{"formula": "orthorhombic Pb4Si3Sn", "sg": "Amm2, orthorhombic", "xc": "MACE-MPA-0 (machine-learned potential)", "remark": "doubtful: the cell and its end members may not have kept one structure", "E_mix (ref. Sn5Si3 and Pb5Si3, both Amm2) [meV atom⁻¹]": 15.13}
{"formula": "hexagonal SeTi2", "sg": "P63/mmc, hexagonal", "case": "ε_biax = -1.2% in the (0001) plane", "xc": "r2SCAN", "computed band gap [eV]": 0.00}
{"formula": "rhombohedral Al2Ca3Te6", "sg": "R3, rhombohedral", "xc": "PBEsol", "remark": "without LO-TO splitting", "maximum zone-center phonon frequency (no LO-TO splitting) [cm^-1]": 325}
{"formula": "trigonal HfS4Sn", "sg": "P-3m1, trigonal", "case": "ε_biax = +1% in the (0001) plane", "xc": "vdW-DF-cx", "volume per atom [Å³ per atom]": 22.3}